Relaxed structures from a DFT study of Mn substituting for Al at the coincidence interface of RuAl(110) with Ta-terminated WC-type TaN(0001)

They can include metastable forms and reference structures, such as a clean host or a free molecule. Learned potentials proposed many of the starting structures, and made any amorphous part.

A periodic cell (Al71MnN60Ru72Ta80, net moment 3.2 μB), relaxed in r2SCAN with the first 64 atoms held:
284
Lattice="5.9655 8.4365 0 -11.931 8.4365 0 0.6049 -0.4314 24.0188" pbc="T T T"
Ru -0.198 3.877 0.05
Ru 2.674 3.873 0.046
Ru -9.371 7.977 0.029
Ru 2.785 8.096 0.05
Ru 5.657 8.091 0.046
Ru -6.388 12.195 0.029
Ru -3.021 3.96 0.136
Ru -6.536 7.944 0.085
Ru -0.039 8.178 0.136
Ru -3.553 12.163 0.085
Al -7.869 5.762 0.229
Al -4.887 9.981 0.229
Al 1.196 1.733 0.281
Al -4.742 5.963 0.293
Al 4.179 5.951 0.281
Al -1.648 6.105 0.28
Al -1.759 10.181 0.293
Al 1.334 10.323 0.28
Al -1.744 1.773 0.514
Al 1.239 5.992 0.514
Al -7.832 10.123 0.498
Al -4.849 14.341 0.498
N -7.121 5.087 20.329
N -4.138 9.305 20.329
N 0.288 2.91 20.411
N 2.993 4.179 20.408
N -2.124 4.574 20.388
N 0.577 5.854 20.417
N -4.454 6.329 20.361
N -9.497 6.762 20.38
N 3.271 7.128 20.411
N -1.829 7.568 20.38
N -6.803 8.029 20.374
N 5.976 8.397 20.408
N 0.858 8.792 20.388
N -9.223 9.69 20.395
N 3.56 10.072 20.417
N -1.472 10.547 20.361
N -6.514 10.981 20.38
N 1.154 11.786 20.38
N -3.82 12.247 20.374
N -6.24 13.908 20.395
Ta -5.48 4.962 21.841
Ta -7.744 6.663 21.811
Ta -5.074 7.925 21.828
Ta -2.498 9.18 21.841
Ta -4.761 10.881 21.811
Ta -2.091 12.143 21.828
Ta -0.699 1.495 21.908
Ta 2.005 2.802 21.868
Ta -3.192 3.158 21.86
Ta -0.463 4.375 21.855
Ta 2.284 5.713 21.908
Ta -2.798 6.119 21.855
Ta 4.987 7.02 21.868
Ta -0.21 7.376 21.86
Ta -10.173 8.265 21.854
Ta 2.52 8.593 21.855
Ta -7.499 9.578 21.879
Ta 0.185 10.337 21.855
Ta -7.19 12.484 21.854
Ta -4.517 13.796 21.879
Ru -2.602 7.623 24.012
Ru 0.381 11.841 24.012
Al -4.744 3.88 2.289
Ru -6.286 5.931 2.283
Ru -3.246 5.971 2.32
Al -10.759 8.015 2.335
Al -4.78 8.021 2.268
Al -1.762 8.098 2.289
Ru -6.267 10.114 2.337
Ru -3.304 10.149 2.283
Ru -0.264 10.19 2.32
Al -7.777 12.234 2.336
Al -1.798 12.24 2.27
Ru -3.284 14.333 2.337
Ru -0.247 1.737 2.412
Al -1.723 3.86 2.39
Al 1.207 3.878 2.357
Ru -0.292 5.987 2.385
Ru 2.735 5.955 2.411
Al -7.822 8.028 2.361
Al 1.258 8.079 2.389
Al 4.189 8.096 2.355
Ru -9.312 10.161 2.391
Ru 2.691 10.206 2.385
Al -4.839 12.246 2.362
Ru -6.329 14.379 2.39
Al -4.776 5.94 4.433
Ru -9.269 8.041 4.437
Ru -6.26 8.034 4.411
Ru -3.281 8.05 4.413
Al -4.776 10.148 4.45
Al -1.793 10.159 4.432
Ru -6.286 12.26 4.438
Ru -3.278 12.255 4.413
Ru -0.297 12.268 4.412
Al -1.782 1.741 4.515
Al 1.184 1.735 4.544
Ru -3.276 3.849 4.451
Ru 2.685 3.835 4.462
Ru -0.296 3.853 4.482
Al -7.759 5.929 4.451
Al -1.791 5.958 4.503
Al 1.2 5.958 4.511
Al 4.167 5.952 4.538
Ru -0.295 8.067 4.451
Ru 2.685 8.074 4.477
Ru 5.667 8.057 4.459
Al -7.762 10.146 4.465
Al 1.192 10.177 4.502
Al -4.776 14.364 4.465
Al -4.778 3.822 6.547
Al -7.763 8.039 6.491
Al -4.787 8.035 6.532
Al -10.732 8.063 6.549
Al -4.779 12.258 6.491
Al -1.8 12.256 6.527
Ru -0.308 1.738 6.633
Al -1.798 3.847 6.602
Al 1.19 3.846 6.566
Ru -6.279 5.923 6.556
Ru -3.297 5.934 6.587
Ru -0.296 5.955 6.624
Ru 2.673 5.962 6.62
Al -1.795 8.039 6.55
Al 1.185 8.067 6.602
Al 4.167 8.065 6.557
Ru -6.273 10.146 6.567
Ru -3.295 10.139 6.553
Ru -9.232 10.16 6.596
Ru -0.314 10.152 6.588
Ru 2.685 10.174 6.625
Al -7.753 12.281 6.551
Ru -6.247 14.393 6.587
Ru -3.29 14.375 6.576
Al -4.855 5.917 8.648
Ru -6.356 8.035 8.634
Al -1.866 10.127 8.647
Ru -3.347 12.246 8.625
Ru -6.223 12.251 8.628
Al 1.25 1.753 8.682
Ru -3.318 3.833 8.739
Ru -0.278 3.872 8.724
Ru 2.68 3.871 8.666
Al -7.781 5.893 8.675
Al -1.81 5.917 8.745
Al 4.235 5.955 8.658
Ru -9.25 8.043 8.684
Ru -3.298 7.998 8.671
Ru -0.329 8.047 8.741
Ru 2.719 8.085 8.722
Ru 5.677 8.086 8.671
Al -4.795 10.106 8.672
Al 1.177 10.131 8.746
Al -7.752 10.185 8.694
Ru -0.309 12.217 8.666
Al -4.767 14.39 8.701
Al -1.78 1.776 8.761
Al 1.209 5.993 8.76
Al -4.864 8.006 10.513
Al -1.868 12.213 10.511
Al -7.729 12.297 10.53
Mn -10.752 8.073 10.624
Al -1.789 3.868 10.739
Al 1.209 8.075 10.741
Al -4.77 12.254 10.738
Al -4.902 3.649 10.786
Al 1.328 4.002 10.767
Al -1.917 7.865 10.786
Al -7.779 8.053 10.767
Al 4.309 8.216 10.774
Ru -0.06 1.875 10.906
Ru -3.569 5.838 10.93
Ru 2.928 6.074 10.904
Ru -0.578 10.048 10.931
Ru -6.402 5.858 10.991
Ru -0.24 5.943 11.041
Ru -3.414 10.068 10.99
Ru -9.171 10.198 10.998
Ru -6.282 10.181 10.977
Ru 2.736 10.163 11.037
Ru -6.192 14.362 10.955
Ru -3.297 14.386 10.969
Ta -2.121 12.111 13.148
Ta -7.256 12.479 13.149
Ta -0.789 1.474 13.213
Ta 1.933 2.712 13.212
Ta -3.088 3.26 13.209
Ta -0.41 4.427 13.205
Ta -5.353 4.971 13.222
Ta 2.189 5.697 13.209
Ta -2.683 6.222 13.206
Ta -7.78 6.583 13.186
Ta 4.932 6.923 13.194
Ta -0.107 7.483 13.21
Ta -5.106 7.895 13.15
Ta -10.217 8.27 13.161
Ta 2.577 8.644 13.202
Ta -2.371 9.189 13.222
Ta -7.536 9.566 13.181
Ta 0.3 10.443 13.207
Ta -4.802 10.804 13.183
Ta -4.557 13.784 13.163
N -7.105 5.08 14.648
N -6.827 8.015 14.64
N 5.961 8.394 14.648
N -4.122 9.299 14.648
N -6.544 10.942 14.64
N -3.846 12.232 14.635
N -6.265 13.89 14.639
N -3.561 15.163 14.637
N 0.267 2.887 14.679
N -4.731 3.39 14.709
N 2.971 4.177 14.653
N -2.065 4.629 14.691
N 0.561 5.872 14.681
N -4.411 6.34 14.655
N 3.253 7.104 14.672
N -1.749 7.608 14.709
N 0.919 8.848 14.688
N -9.249 9.675 14.652
N 3.546 10.089 14.68
N -1.428 10.558 14.655
Ta -0.701 1.504 16.098
Ta 1.986 2.78 16.089
Ta -3.067 3.216 16.1
Ta -0.395 4.463 16.1
Ta -5.44 4.926 16.087
Ta 2.282 5.724 16.096
Ta -2.758 6.183 16.093
Ta -7.832 6.61 16.065
Ta 4.97 6.997 16.081
Ta -0.084 7.435 16.1
Ta -5.14 7.882 16.056
Ta -10.237 8.268 16.066
Ta 2.589 8.681 16.097
Ta -2.457 9.145 16.086
Ta -7.542 9.548 16.071
Ta 0.225 10.401 16.093
Ta -4.849 10.829 16.064
Ta -2.158 12.1 16.054
Ta -7.255 12.487 16.062
Ta -4.56 13.767 16.064
N 0.297 2.912 17.541
N 2.99 4.188 17.532
N -2.081 4.613 17.537
N -7.139 5.062 17.504
N 0.6 5.869 17.542
N -4.454 6.33 17.515
N -9.532 6.738 17.511
N 3.281 7.13 17.538
N -1.777 7.579 17.531
N -6.835 8.019 17.506
N 5.971 8.405 17.532
N 0.902 8.832 17.536
N -4.156 9.28 17.504
N -9.233 9.68 17.523
N 3.583 10.086 17.542
N -1.472 10.548 17.515
N -6.549 10.959 17.511
N 1.206 11.797 17.531
N -3.853 12.238 17.504
N -6.25 13.898 17.518
Ta -7.83 6.617 18.94
Ta -5.143 7.882 18.942
Ta -4.847 10.835 18.939
Ta -2.161 12.1 18.942
Ta -0.7 1.506 18.996
Ta 1.994 2.783 18.976
Ta -3.087 3.194 18.977
Ta -0.404 4.46 18.982
Ta -5.45 4.919 18.954
Ta 2.283 5.725 18.995
Ta -2.778 6.162 18.966
Ta 4.976 7.001 18.974
Ta -0.104 7.413 18.977
Ta -10.227 8.284 18.964
Ta 2.579 8.678 18.981
Ta -2.467 9.138 18.953
Ta -7.533 9.563 18.968
Ta 0.204 10.381 18.966
Ta -7.244 12.503 18.963
Ta -4.55 13.781 18.966

A periodic cell (Al71MnN60Ru72Ta80, net moment 2.4 μB), relaxed in r2SCAN with the first 64 atoms held:
284
Lattice="5.9655 8.4365 0 -11.931 8.4365 0 0.6049 -0.4314 24.0188" pbc="T T T"
Ru -0.198 3.877 0.05
Ru 2.674 3.873 0.046
Ru -9.371 7.977 0.029
Ru 2.785 8.096 0.05
Ru 5.657 8.091 0.046
Ru -6.388 12.195 0.029
Ru -3.021 3.96 0.136
Ru -6.536 7.944 0.085
Ru -0.039 8.178 0.136
Ru -3.553 12.163 0.085
Al -7.869 5.762 0.229
Al -4.887 9.981 0.229
Al 1.196 1.733 0.281
Al -4.742 5.963 0.293
Al 4.179 5.951 0.281
Al -1.648 6.105 0.28
Al -1.759 10.181 0.293
Al 1.334 10.323 0.28
Al -1.744 1.773 0.514
Al 1.239 5.992 0.514
Al -7.832 10.123 0.498
Al -4.849 14.341 0.498
N -7.121 5.087 20.329
N -4.138 9.305 20.329
N 0.288 2.91 20.411
N 2.993 4.179 20.408
N -2.124 4.574 20.388
N 0.577 5.854 20.417
N -4.454 6.329 20.361
N -9.497 6.762 20.38
N 3.271 7.128 20.411
N -1.829 7.568 20.38
N -6.803 8.029 20.374
N 5.976 8.397 20.408
N 0.858 8.792 20.388
N -9.223 9.69 20.395
N 3.56 10.072 20.417
N -1.472 10.547 20.361
N -6.514 10.981 20.38
N 1.154 11.786 20.38
N -3.82 12.247 20.374
N -6.24 13.908 20.395
Ta -5.48 4.962 21.841
Ta -7.744 6.663 21.811
Ta -5.074 7.925 21.828
Ta -2.498 9.18 21.841
Ta -4.761 10.881 21.811
Ta -2.091 12.143 21.828
Ta -0.699 1.495 21.908
Ta 2.005 2.802 21.868
Ta -3.192 3.158 21.86
Ta -0.463 4.375 21.855
Ta 2.284 5.713 21.908
Ta -2.798 6.119 21.855
Ta 4.987 7.02 21.868
Ta -0.21 7.376 21.86
Ta -10.173 8.265 21.854
Ta 2.52 8.593 21.855
Ta -7.499 9.578 21.879
Ta 0.185 10.337 21.855
Ta -7.19 12.484 21.854
Ta -4.517 13.796 21.879
Ru -2.602 7.623 24.012
Ru 0.381 11.841 24.012
Al -4.739 3.882 2.289
Ru -6.282 5.932 2.282
Ru -3.242 5.974 2.32
Al -10.756 8.018 2.336
Al -4.775 8.023 2.268
Al -1.756 8.1 2.289
Ru -6.26 10.117 2.332
Ru -3.299 10.152 2.282
Ru -0.26 10.191 2.32
Al -7.773 12.237 2.334
Al -1.792 12.241 2.269
Ru -3.279 14.337 2.336
Ru -0.244 1.74 2.409
Al -1.72 3.862 2.391
Al 1.21 3.879 2.361
Ru -0.289 5.988 2.386
Ru 2.737 5.955 2.411
Al -7.816 8.031 2.361
Al 1.263 8.079 2.39
Al 4.193 8.097 2.356
Ru -9.308 10.164 2.389
Ru 2.692 10.207 2.382
Al -4.833 12.251 2.361
Ru -6.325 14.383 2.391
Al -7.751 5.933 4.448
Al -4.767 5.944 4.433
Ru -6.25 8.036 4.409
Ru -9.26 8.051 4.439
Ru -3.271 8.053 4.411
Al -7.74 10.149 4.447
Al -4.768 10.15 4.448
Al -1.784 10.162 4.433
Ru -6.277 12.265 4.435
Ru -3.27 12.257 4.411
Ru -0.289 12.272 4.411
Al -1.785 1.746 4.499
Al 1.191 1.739 4.534
Ru 2.694 3.835 4.466
Ru -3.27 3.854 4.451
Ru -0.29 3.854 4.487
Al -1.78 5.961 4.505
Al 1.207 5.961 4.513
Al 4.173 5.957 4.538
Ru -0.286 8.07 4.452
Ru 2.694 8.076 4.48
Ru 5.672 8.067 4.463
Al 1.201 10.181 4.503
Al -4.77 14.37 4.461
Al -4.765 3.825 6.549
Al -7.747 8.045 6.483
Al -4.772 8.042 6.527
Al -1.785 8.045 6.549
Al -4.77 12.264 6.49
Al -1.788 12.26 6.526
Ru -0.287 1.751 6.636
Al -1.791 3.853 6.604
Al 1.201 3.854 6.572
Ru -6.265 5.927 6.552
Ru -3.286 5.939 6.588
Ru -0.288 5.958 6.632
Ru 2.685 5.965 6.626
Al -10.726 8.069 6.551
Al 1.195 8.072 6.604
Al 4.182 8.072 6.567
Ru -3.286 10.147 6.553
Ru -9.225 10.177 6.591
Ru -6.268 10.154 6.563
Ru -0.301 10.157 6.589
Ru 2.705 10.178 6.622
Al -7.735 12.29 6.55
Ru -6.237 14.397 6.582
Ru -3.275 14.377 6.566
Al -4.839 5.92 8.646
Ru -6.329 8.042 8.623
Ru -9.188 8.063 8.617
Al -1.857 10.137 8.646
Ru -6.207 12.275 8.633
Ru -3.339 12.262 8.624
Mn 1.268 1.754 8.662
Ru -3.3 3.835 8.743
Ru -0.258 3.863 8.722
Ru 2.697 3.873 8.66
Al -7.757 5.89 8.674
Al -1.806 5.926 8.749
Al 4.253 5.971 8.666
Ru -3.285 8.009 8.669
Ru -0.319 8.052 8.742
Ru 2.724 8.087 8.724
Ru 5.68 8.098 8.661
Al -4.784 10.122 8.672
Al 1.19 10.134 8.746
Al -7.735 10.203 8.694
Ru -0.294 12.22 8.669
Al -4.746 14.419 8.686
Al -1.759 1.776 8.768
Al 1.221 5.994 8.765
Al -4.85 8.014 10.511
Al -10.687 8.116 10.523
Al -1.861 12.229 10.512
Al -7.707 12.321 10.53
Al -1.768 3.866 10.742
Al -7.746 8.059 10.742
Al 1.217 8.079 10.741
Al -4.758 12.276 10.743
Al -4.887 3.65 10.787
Al 1.334 3.992 10.763
Al -1.907 7.87 10.787
Al 4.32 8.216 10.766
Ru -0.054 1.865 10.92
Ru -3.558 5.841 10.93
Ru 2.943 6.075 10.914
Ru -0.572 10.056 10.929
Ru -6.386 5.861 10.99
Ru -0.227 5.947 11.039
Ru -3.405 10.079 10.99
Ru -9.149 10.205 10.986
Ru -6.272 10.197 10.982
Ru 2.756 10.162 11.046
Ru -6.158 14.422 10.99
Ru -3.286 14.418 10.978
Ta -5.107 7.895 13.149
Ta -10.245 8.255 13.149
Ta -2.126 12.114 13.149
Ta -0.804 1.466 13.218
Ta 1.924 2.696 13.209
Ta -3.09 3.263 13.211
Ta -0.412 4.421 13.204
Ta -5.356 4.971 13.222
Ta 2.178 5.686 13.211
Ta -2.685 6.226 13.208
Ta -7.787 6.586 13.181
Ta 4.901 6.911 13.209
Ta -0.109 7.482 13.209
Ta 2.57 8.642 13.205
Ta -2.373 9.19 13.222
Ta -7.542 9.561 13.179
Ta 0.297 10.444 13.208
Ta -4.803 10.805 13.181
Ta -7.264 12.47 13.151
Ta -4.56 13.778 13.175
N -7.108 5.08 14.647
N -6.834 8.014 14.638
N -4.126 9.299 14.648
N -9.257 9.667 14.648
N -6.55 10.938 14.638
N -3.851 12.232 14.638
N -6.274 13.886 14.647
N -3.568 15.158 14.636
N 0.259 2.882 14.68
N -4.735 3.39 14.71
N 2.962 4.169 14.652
N -2.068 4.628 14.691
N 0.555 5.869 14.683
N -4.414 6.34 14.655
N 3.242 7.1 14.68
N -1.752 7.609 14.71
N 5.946 8.386 14.653
N 0.914 8.847 14.692
N 3.537 10.087 14.686
N -1.432 10.558 14.655
Ta -0.706 1.501 16.1
Ta 1.98 2.775 16.087
Ta -3.071 3.216 16.102
Ta -0.4 4.461 16.1
Ta -5.443 4.926 16.086
Ta 2.276 5.719 16.098
Ta -2.761 6.183 16.094
Ta -7.836 6.609 16.064
Ta 4.963 6.993 16.087
Ta -0.088 7.434 16.101
Ta -5.144 7.881 16.055
Ta -10.243 8.265 16.062
Ta 2.583 8.679 16.101
Ta -2.461 9.144 16.086
Ta -7.548 9.546 16.07
Ta 0.222 10.401 16.094
Ta -4.854 10.827 16.064
Ta -2.161 12.1 16.055
Ta -7.261 12.483 16.063
Ta -4.565 13.764 16.068
N 0.294 2.91 17.541
N 2.985 4.185 17.533
N -2.084 4.613 17.538
N -7.141 5.061 17.504
N 0.597 5.867 17.543
N -4.457 6.329 17.515
N 3.277 7.128 17.541
N -1.78 7.579 17.531
N -6.838 8.018 17.505
N 5.968 8.403 17.533
N 0.899 8.831 17.538
N -4.159 9.28 17.504
N -9.237 9.676 17.521
N 3.579 10.085 17.544
N -1.474 10.548 17.515
N -6.552 10.956 17.511
N 1.203 11.797 17.532
N -3.856 12.236 17.505
N -6.254 13.895 17.521
N -3.569 15.174 17.51
Ta -7.831 6.616 18.939
Ta -5.145 7.881 18.942
Ta -4.849 10.834 18.939
Ta -2.162 12.099 18.942
Ta -0.701 1.505 18.996
Ta 1.992 2.781 18.976
Ta -3.088 3.194 18.977
Ta -0.405 4.459 18.983
Ta -5.451 4.919 18.954
Ta 2.281 5.724 18.996
Ta -2.78 6.162 18.966
Ta 4.974 6.999 18.976
Ta -0.106 7.412 18.977
Ta -10.229 8.283 18.964
Ta 2.577 8.678 18.983
Ta -2.469 9.137 18.954
Ta -7.535 9.562 18.968
Ta 0.203 10.381 18.966
Ta -7.246 12.501 18.964
Ta -4.552 13.78 18.967

A slab (Al71MnN60Ru72Ta80, net moment 4.1 μB), relaxed in r2SCAN with the first 64 atoms held:
284
Lattice="5.9655 8.4365 0 -11.931 8.4365 0 0 0 34.61" pbc="T T F"
N -7.121 5.087 13.635
N -4.138 9.305 13.635
N 0.288 2.91 13.717
N -2.124 4.574 13.695
N 0.577 5.854 13.723
N -4.454 6.329 13.667
N -9.497 6.762 13.686
N 3.271 7.128 13.717
N -1.829 7.568 13.686
N -6.803 8.029 13.68
N 0.858 8.792 13.695
N -9.223 9.69 13.701
N 3.56 10.072 13.723
N -1.472 10.547 13.667
N -6.514 10.981 13.686
N 1.154 11.786 13.686
N -3.82 12.247 13.68
N -8.938 12.615 13.714
N -6.24 13.908 13.701
N -5.955 16.833 13.714
Ta -5.48 4.962 15.148
Ta -7.744 6.663 15.117
Ta -5.074 7.925 15.134
Ta -2.498 9.18 15.148
Ta -4.761 10.881 15.117
Ta -2.091 12.143 15.134
Ta -0.699 1.495 15.214
Ta -3.192 3.158 15.166
Ta -0.463 4.375 15.161
Ta 2.284 5.713 15.214
Ta -2.798 6.119 15.161
Ta -0.21 7.376 15.166
Ta -10.173 8.265 15.16
Ta 2.52 8.593 15.161
Ta -7.499 9.578 15.185
Ta 0.185 10.337 15.161
Ta -9.926 11.238 15.174
Ta -7.19 12.484 15.16
Ta -4.517 13.796 15.185
Ta -6.944 15.456 15.174
Ru -2.602 7.623 17.318
Ru 0.381 11.841 17.318
Ru 0.407 3.446 17.375
Ru -8.766 7.546 17.354
Ru -5.931 7.513 17.41
Ru 3.39 7.664 17.375
Ru -2.948 11.731 17.41
Ru -5.783 11.764 17.354
Ru -8.652 11.877 17.371
Ru -5.669 16.095 17.371
Ru -2.416 3.528 17.461
Ru 0.566 7.746 17.461
Al -7.264 5.331 17.554
Al -4.137 5.532 17.618
Al -1.043 5.674 17.604
Al -4.282 9.549 17.554
Al -10.13 9.738 17.606
Al -1.155 9.75 17.618
Al 1.939 9.892 17.604
Al -7.148 13.956 17.606
Al -1.139 1.342 17.839
Al 1.844 5.56 17.839
Al -7.227 9.692 17.823
Al -4.244 13.91 17.823
Ta -0.691 1.522 6.522
Ta -3.074 3.207 6.514
Ta -0.391 4.473 6.52
Ta -5.459 4.899 6.502
Ta 2.292 5.741 6.522
Ta -2.775 6.161 6.507
Ta -7.848 6.593 6.503
Ta -0.091 7.425 6.514
Ta -5.162 7.855 6.5
Ta -10.237 8.279 6.515
Ta 2.591 8.691 6.52
Ta -2.476 9.117 6.502
Ta -7.552 9.546 6.509
Ta 0.208 10.379 6.508
Ta -4.865 10.811 6.503
Ta -9.939 11.228 6.521
Ta -2.179 12.074 6.5
Ta -7.254 12.497 6.515
Ta -4.569 13.764 6.509
Ta -6.956 15.446 6.52
N 0.303 2.928 7.991
N -2.081 4.614 7.983
N 0.602 5.879 7.989
N -4.464 6.308 7.97
N 3.286 7.146 7.991
N -1.781 7.57 7.976
N -6.851 8.002 7.971
N 0.902 8.832 7.983
N -4.166 9.265 7.968
N -9.24 9.685 7.984
N 3.585 10.097 7.989
N -1.481 10.527 7.97
N -6.555 10.953 7.977
N 1.202 11.788 7.976
N -3.868 12.22 7.971
N -8.943 12.634 7.989
N -1.183 13.483 7.968
N -6.258 13.903 7.984
N -3.572 15.171 7.977
N -5.961 16.852 7.989
Ta -0.691 1.524 9.401
Ta -3.075 3.209 9.39
Ta -0.392 4.474 9.397
Ta -5.456 4.905 9.374
Ta 2.292 5.742 9.401
Ta -2.774 6.166 9.381
Ta -7.841 6.6 9.374
Ta -0.092 7.428 9.39
Ta -5.157 7.863 9.372
Ta -10.232 8.282 9.391
Ta 2.591 8.692 9.397
Ta -2.473 9.124 9.374
Ta -7.545 9.551 9.384
Ta 0.209 10.384 9.381
Ta -4.859 10.818 9.374
Ta -9.936 11.23 9.397
Ta -2.174 12.081 9.372
Ta -7.249 12.5 9.391
Ta -4.562 13.769 9.384
Ta -6.953 15.448 9.397
N 0.299 2.922 10.847
N -2.086 4.61 10.835
N -7.142 5.055 10.812
N 0.6 5.873 10.844
N -4.462 6.313 10.817
N 3.282 7.14 10.847
N -1.784 7.57 10.825
N -6.844 8.014 10.819
N 0.896 8.828 10.835
N -4.16 9.273 10.811
N -9.232 9.688 10.838
N 3.583 10.091 10.844
N -1.479 10.532 10.817
N -6.551 10.957 10.828
N 1.199 11.788 10.825
N -3.861 12.232 10.819
N -8.943 12.635 10.845
N -6.249 13.906 10.838
N -3.568 15.175 10.828
N -5.96 16.853 10.845
Ta -7.831 6.614 12.25
Ta -4.848 10.832 12.25
Ta -0.7 1.511 12.303
Ta -3.09 3.194 12.278
Ta -0.406 4.463 12.286
Ta -5.453 4.913 12.256
Ta 2.282 5.729 12.303
Ta -2.781 6.159 12.267
Ta -0.107 7.413 12.278
Ta -5.145 7.876 12.25
Ta -10.227 8.287 12.277
Ta 2.577 8.681 12.286
Ta -2.47 9.131 12.256
Ta -7.533 9.563 12.28
Ta 0.201 10.377 12.267
Ta -9.938 11.224 12.286
Ta -2.162 12.094 12.25
Ta -7.244 12.506 12.277
Ta -4.55 13.781 12.28
Ta -6.955 15.442 12.286
Al -4.138 3.45 19.61
Ru -5.68 5.506 19.606
Ru -2.642 5.543 19.637
Al -4.176 7.594 19.6
Al -1.155 7.667 19.611
Ru -2.698 9.723 19.606
Ru 0.339 9.762 19.633
Al -1.193 11.813 19.6
Ru 0.361 1.299 19.728
Al -1.114 3.43 19.718
Al 1.817 3.44 19.681
Ru 3.344 5.519 19.731
Ru 0.318 5.554 19.703
Al -10.144 7.585 19.671
Al -7.214 7.597 19.697
Al 1.869 7.648 19.716
Al 4.8 7.659 19.683
Ru -8.697 9.727 19.713
Ru -5.662 9.685 19.665
Ru 3.301 9.774 19.701
Al -7.162 11.805 19.672
Al -4.231 11.816 19.697
Ru -5.716 13.947 19.716
Ru -2.679 13.902 19.665
Al -4.163 5.518 21.743
Ru -2.668 7.628 21.74
Al -1.182 9.738 21.743
Ru 0.315 11.848 21.739
Al -1.165 1.311 21.811
Ru -2.675 3.412 21.776
Ru 0.327 3.417 21.806
Al -7.144 5.503 21.774
Al -1.186 5.524 21.801
Al 1.817 5.53 21.816
Ru -8.651 7.608 21.789
Ru -5.656 7.612 21.76
Ru 0.31 7.634 21.772
Ru 3.306 7.647 21.807
Al -10.125 9.733 21.845
Al -7.153 9.717 21.795
Al -4.161 9.721 21.778
Al 1.789 9.745 21.79
Ru -8.636 11.84 21.797
Ru -5.668 11.828 21.79
Ru -2.673 11.831 21.76
Al -4.172 13.937 21.794
Ru -5.651 16.062 21.8
Al -7.148 13.954 21.855
Ru 0.296 1.302 23.937
Al -4.168 3.404 23.874
Al -1.181 3.414 23.895
Al 1.806 3.406 23.911
Ru -5.649 5.516 23.882
Ru -2.684 5.513 23.896
Ru 0.315 5.52 23.912
Ru 3.288 5.524 23.933
Al -10.133 7.625 23.907
Al -7.147 7.617 23.882
Al -4.158 7.626 23.863
Al -1.185 7.623 23.872
Al 1.803 7.635 23.894
Al 4.792 7.626 23.912
Ru -8.636 9.728 23.921
Ru -5.658 9.726 23.898
Ru -2.664 9.733 23.885
Ru 0.308 9.736 23.89
Ru 3.308 9.741 23.916
Al -7.149 11.843 23.904
Al -4.162 11.834 23.882
Al -1.173 11.843 23.863
Ru -2.672 13.944 23.895
Ru -5.644 13.95 23.927
Mn -1.185 1.298 26.04
Ru -2.668 3.404 25.994
Ru 0.298 3.399 26.008
Al -7.144 5.513 25.992
Al -4.179 5.529 25.993
Al -1.183 5.518 25.994
Al 1.796 5.517 26.019
Ru -8.637 7.618 25.992
Ru -5.656 7.626 25.978
Ru -2.674 7.625 25.974
Ru 0.311 7.626 25.983
Ru 3.302 7.638 26.007
Al -10.123 9.733 26.024
Al -7.142 9.734 26.011
Al -4.161 9.731 25.989
Al -1.181 9.73 25.994
Al 1.797 9.735 26
Ru -8.64 11.845 26.003
Ru -5.65 11.838 25.992
Ru -2.664 11.833 25.978
Ru 0.313 11.845 25.974
Al -4.144 13.935 26.01
Al -7.142 13.95 26.017
Ru -5.661 16.067 26.015
Ru 0.318 1.298 28.105
Al -4.182 3.4 28.072
Al -1.19 3.38 28.095
Al 1.815 3.407 28.091
Ru -5.657 5.513 28.091
Ru -2.674 5.498 28.078
Ru 0.295 5.499 28.093
Ru 3.298 5.53 28.1
Al -10.108 7.631 28.089
Al -7.138 7.627 28.072
Al -4.16 7.613 28.063
Al -1.188 7.618 28.061
Al 1.78 7.618 28.08
Al 4.783 7.646 28.105
Ru -8.621 9.735 28.108
Ru -5.64 9.732 28.096
Ru -2.677 9.732 28.087
Ru 0.298 9.73 28.09
Ru 3.274 9.731 28.097
Al -7.136 11.849 28.078
Al -1.179 11.839 28.065
Al -4.157 11.853 28.07
Ru -2.66 13.95 28.1
Ru -5.649 13.968 28.096
